formula	space group	system	method	result
monoclinic AgCu₂Al₃	P2/m	+2.25% shear deformation between [100] and [010]	r²SCAN	mean nearest-neighbour distance 2.597 Å; smallest first-neighbour distance of silver 2.625 Å; maximum distance from Ag to its first-shell neighbors 2.843 Å
AuPdSn2	P-3m1	on the lattice of AuCuSn2	GGA-PBE	mean nearest-neighbour distance 2.724 Å; average distance from the Pd site to its 8 nearest neighbors 2.751 Å
AlB2N3	Imm2	+0.75% shear strain between [010] and [001]	GGA-PBE	mean nearest-neighbour distance 1.621 Å; smallest first-neighbour distance of boron 1.573 Å; maximum distance from B to its first-shell neighbors 1.644 Å
trigonal Y₆GaAlN₈	P3m1	keeping the In₆GaAlN₈ lattice	GGA-PBEsol	mean nearest-neighbour distance 1.980 Å; average distance from the Y site to its 4 nearest neighbors 2.172 Å
tetragonal BaSrZr₂O₆	P4/mmm	(001) in-plane biaxial strain of +3%, no out-of-plane cell relaxation	r²SCAN	mean nearest-neighbour distance 2.291 Å; smallest first-neighbour distance of oxygen 2.063 Å; maximum distance from O to its first-shell neighbors 2.152 Å
Re3B	Cmcm	-2.4% uniaxial strain along [100], other dimensions held	GGA-PBE	mean nearest-neighbour distance 2.216 Å; smallest first-neighbour distance of rhenium 2.203 Å; maximum distance from Re to its first-shell neighbors 2.230 Å
TiZrNTe₂	-	2D sheet, in-plane strain: -0.75%, biaxial	GGA-PBEsol	mean nearest-neighbour distance 2.461 Å; z_max − z_min of the atomic positions 6.404 Å; smallest first-neighbour distance of tellurium 2.787 Å; maximum distance from Te to its first-shell neighbors 2.931 Å
NaLiNb2O6	R3	+4.5% shear strain between [0001] and [11-20]	GGA-PBE	mean nearest-neighbour distance 1.963 Å; smallest first-neighbour distance of niobium 1.884 Å; maximum distance from Nb to its first-shell neighbors 2.149 Å